[DFT-PBEsol] rhombohedral ordered In0.5GaAl0.5O3 (space group R3, No. 146) (remark: doubtful): hole mass (harmonic mean over directions) = 1.667 m_e
[PBE+U] tetragonal Ag1 F6 Fe1 Rh1 (space group P4_2nm, No. 102): volume = 14.1 Å³ per atom
[DFT (LDA)] Ga3AlN4 (space group P3m1): hole mass (harmonic mean over directions) = 0.622 m_e
[MACE-MPA-0 (machine-learned potential)] monoclinic Au1 Cu2 O4 Sb1 (space group P2/m, No. 10): lowest optical phonon at the zone centre (negative if imaginary) = -96.34 cm⁻¹
[DFT (LDA)] trigonal Au1 Pb2 Sb1 Te5 (space group P3m1, No. 156): volume = 29.0 Å³ per atom
[MACE-MPA-0 (machine-learned potential)] monoclinic ordered NiCd0.5Zn0.5O2 (space group Cm, No. 8) (remark: not the ground state; doubtful: it relaxed to a cell whose proportions differ from the given one's by over 8%): lowest optical phonon at the zone centre (negative if imaginary) = 75.60 cm⁻¹
[r²SCAN+D3(BJ)] Ti3C2Ge MAX phase, at 1.5 GPa: volume = 12.0 Å³ per atom
[PET-OMAD-S (machine-learned potential)] ZrWS4 (space group P-6m2) (remark: doubtful: it includes the strain energy of another functional's geometry): formation energy = -1.09 eV per atom